First-principles data

Formula	Case	Theory	Remark	Stable defect charge at E_F − E_V = 0, with E_V that of In0.5Ga0.5As [e]	Thermodynamically stable charge state at E_F = E_CBM in In0.5Ga0.5As [e]
an As dangling bond (backed by two Ga and one In) with O in place of the As near the interface of Al2O3 on In0.5Ga0.5As(110)	1.0 Å into the In0.5Ga0.5As from interface 2, the lower (110) face of In0.5Ga0.5As against Al2O3	TASK	one site in one model; shallow levels aren't counted; the defect moves or rebonds away from this site; a nearby site is lower; a lower state of another sort isn't counted; includes a wider rearrangement of the stack	0.00	-2